First-principles data

At the r2SCAN level, a pair made of Al on the Si site and C on the Si site (Al_Si–C_Si) in alpha-quartz SiO₂ (charge state -1) (remark: such values missed their lab check) shows an initial-state shift in O 1s core-electron binding energy (ΔCEBE) from its perfect-crystal value, for a single atom 2.8 Å from the defect center of -2.05 eV, an initial-state shift in Si 2p core-electron binding energy (ΔCEBE) from its perfect-crystal value, for a single atom 3.2 Å from the defect center of -0.53 eV, an initial-state shift in O 1s core-electron binding energy (ΔCEBE) from its perfect-crystal value, for a single atom 3.3 Å from the defect center of -1.00 eV, a silicon 2p initial-state core-level shift (CLS) in binding energy with respect to the pristine crystal, for the one atom with the lower value among 2 inequivalent types 3.5 Å from the center of the defect of -1.34 eV, an initial-state Si 2p core-level shift (CLS, binding-energy scale) from pristine bulk for one atom in the shell 3.5 Å from the defect center, higher in value of the shell's 2 site classes of -0.47 eV and a silicon 2p initial-state core-level shift (CLS) in binding energy with respect to the pristine crystal, for the one atom with the lower value among 2 inequivalent types 3.8 Å from the center of the defect of -1.23 eV.
At the HSE06 on r2SCAN geometries level, an O atom (bonded to 2 In and 1 Ga; 3.94 Å from the defect) at an O vacancy holding two H (charge +2; as one H on metal and a hydroxyl; the missing O was bonded to 3 In; nearest metals In at 2.0 Å, In at 2.1 Å, In at 2.3 Å, Zn at 3.1 Å and In at 3.2 Å) in InGaZnO₄ in the amorphous phase (remark: such values missed their lab check; a learned potential made the glass; the sign means little, as η is near 1) shows an oxygen-17 quadrupolar coupling C_Q of 3.62 MHz.